Formula	Symmetry	Functional	Average volume per atom [Å³ per atom]
FeNi2Sn7	Fmm2	DFT (PBE)	20.6